First-principles data

ωB97M-V//ωB97X-D3(BJ) run on anion dissociation (CoHCl⁻ → CoH + Cl⁻, gas phase) (remark: not checked against measurements) finished: dissociation energy at 0 K = 2.43 eV
HSE06 run on amorphous 1:3:2 indium-gallium-zinc oxide, O vacancy (charge +1; the missing O was bonded to 1 In and 2 Ga; nearest metals Ga at 1.8 Å, Ga at 1.9 Å, In at 2.7 Å, Zn at 3.4 Å and In at 3.5 Å) (remark: not checked against measurements; a learned potential made the glass) finished: energy relative to the mean of the two neighbouring charge states (positive if this form is never stable) = 1.21 eV
HSE06 run on interstitial H in a stack of amorphous SiO₂ between TaN(001) electrodes with 4.0 extra O per nm², interface #1, 1.6 Å from the electrode's outermost atomic layer, 8.0×10¹³/cm² (remark: one site in one model) finished: number of Bader electrons that the electrode gains from the defect = -0.33, Bader charge of the H atom = -0.46 e
harmonic transition-state theory on rev-vdW-DF2 run on the reaction Si3H8* + F* → SiH3SiH2SiH2* + HF* on Si-terminated TaSi2(10-12) (remark: this method missed its lab check on barriers; a lower path, on which other bonds change too, may exist; only an estimate, as no saddle converged) finished: log10 of the forward rate constant in s⁻¹ (200 °C, per site at unit coverages) = -5.2, log10 of the forward rate constant in s⁻¹ (300 °C, per site at unit coverages) = -1.9, log10 of the forward rate constant in s⁻¹ (400 °C, per site at unit coverages) = 0.4, log10 of the backward rate constant in s⁻¹ (300 °C, per site at unit coverages) = 0.8
RPBE-D3//r2SCAN+rVV10 run on ClF₃ on fluorinated wurtzite ZnO(10-10) with 11.9 F/nm², coverage 0.75 per nm², reacted: split into F2Cl (on O and Zn) and F (on Zn), 1 Cl-F bond opened (remark: not checked against measurements; the surface is metastable, as it has a lower form; other products may be lower) finished: reactive adsorption energy from the gas (negative if exothermic) = -0.63 eV
LAK on r2SCAN geometries run on In-Zn-O in the amorphous phase (In:Zn at. ratio 1:1), Zn atom (bonded to 5 O at 1.97 to 2.37 Å), non-defective cell, melt-quench realization 4 (remark: such values missed their lab check; a learned potential made the glass) finished: quadrupole coupling C_Q of ⁶⁷Zn = 13.4 MHz
r2SCAN run on amorphous 2:1:2 indium-gallium-zinc oxide, O atom (bonded to 2 In and 2 Zn; 3.17 Å from the defect) at an O vacancy (charge +2; the missing O was bonded to 2 In and 2 Zn; nearest metals In at 2.4 Å, Zn at 2.7 Å, In at 2.8 Å, Zn at 3.2 Å and In at 3.6 Å) (remark: not checked against measurements; a learned potential made the glass; includes a lasting rearrangement of the glass; without the cell's charged background, about 0.2 eV higher per unit of positive charge; with the core hole its sign may differ) finished: initial-state O 1s binding-energy shift (relative to its element's mean in the defect-free film) = 0.33 eV, initial-state O 1s binding-energy shift (relative to the same atom without the defect) = 0.27 eV
transition-state theory on ωB97M-V//r2SCAN+rVV10 run on amorphous TiO₂ with 4.1×10¹⁴ OH/cm², HfCl4 adsorbed on a full inhibitor layer of trimethoxy(propyl)silane (bound by Si(nPr)(OMe)3 + H* → SiC5H13O2* + CH4O; 2.0 per nm²), less one molecule per cell,, 1.46 nm² supercell, gas pressure 10 Pa (remark: not checked against measurements; one patch of a glass that a learned potential made; with estimated vibrations) finished: log10 of the equilibrium fractional coverage by the intact molecule, ignoring reactions (250 °C) = 0.0
HSE06+rVV10 on r2SCAN+rVV10 geometries run on Na adatom on a free-standing 1H-MoS₂ monolayer with two neighbouring V_S2 column vacancies, top and bottom S missing in each (remark: the same calculation in r2SCAN+rVV10 missed its lab check; a lower state that displaces an atom of the sheet isn't counted) finished: binding energy (at its deepest site, against the free atom, positive if bound) = 2.92 eV, energy relative to an adatom on the pristine sheet (at its deepest site) = -1.45 eV
r2SCAN+rVV10//rev-vdW-DF2 run on Ir(PF₃)₄/Ir(111) (remark: the same calculation in rev-vdW-DF2 missed its lab check; some starts fell apart, so it may be short-lived) finished: formation energy (against Ir(s), HF(g), PH3(g) and H2(g)) = -10.86 eV
RPBE + transition-state theory with a kT/h prefactor run on Si dangling bond (backed by one Ge, one O and one Si) near the interface of HfO₂/SiO₂ on Si₀.₇₅Ge₀.₂₅(001) strained to Si, 0.6 Å into the Si0.75Ge0.25 from interface 1, the upper (001) face of Si0.75Ge0.25 against SiO2, total charge 0, reaction: Si-H → bare Si + H on a nearby anion (remark: one path at one site in one model; the products have a lower arrangement; the same calculation in HSE06 missed its lab check) finished: log10 of the zero-point-corrected reverse rate per second (at 125 °C) = 10.4, log10 of the zero-point-corrected reverse rate per second (at 400 °C) = 11.6
HSE06 on r2SCAN geometries run on an extra Mo atom in amorphous TiO2, mean over cells' lowest sites (remark: not checked against measurements; a learned potential made the glass; charge or spin leaves the guest in some cells; an electronic state is unsure) finished: transition level above valence band (+5/+4) = 2.84 eV, transition level above valence band (+4/+3) = 3.07 eV